In3Te4 (R-3m), +1.5% uniaxial strain along [0001]
functional: HSE06+D3(BJ)
calculated Eg: 0.00 eV

LiLuO2 (I41/amd), -0.75% biaxial strain in the (110) plane
functional: AM05
calculated Eg: 4.08 eV

Sb2Se2Te (R-3m), +2% uniaxial strain along [0001], other dimensions held
functional: HSE06+D3
calculated Eg: 0.95 eV

MnRhPdGa (F-43m)
functional: WC
calculated Eg: 0.00 eV

CBrN (R3m)
functional: HSE06+D3
calculated Eg: 6.69 eV

V7Ta (I4/mmm)
functional: N12
calculated Eg: 0.00 eV

ordered In0.75Ga0.25P0.75Sb0.25 (Cm), +1.5% uniaxial strain along [010]
functional: HSE06
calculated Eg: 0.36 eV

CaHfN2O8 (P-3)
functional: HSE06
calculated Eg: 5.42 eV

NiFe2 (Cmcm)
functional: HSE06
calculated Eg: 0.00 eV

CdTeMoO6 (P-421m)
functional: rVV10
calculated Eg: 2.94 eV
experiment: band gap 3.59 eV (tetragonal)

elemental bismuth (Pnma)
functional: HSE06
calculated Eg: 0.00 eV
experiment: Bi (phase not stated): band gap 0.8 eV (monolayer, planar honeycomb bonded to SiC(0001), topologically nontrivial gap)

RhCu5 (C2/m)
functional: TM
calculated Eg: 0.00 eV